RhCo (space group Pm-3m) by GGA-PBE -> volume 13.1 Å³/atom
PdNiAu2Sn4 (space group P-3m1) by MACE-MPA-0 (machine-learned potential) -> volume 21.3 Å³/atom
In7P2As5 (space group R3m) by DFT-LDA -> volume 26.8 Å³/atom
Ge2Ga2Se5 (space group P-3m1) by optB88-vdW -> volume 23.2 Å³/atom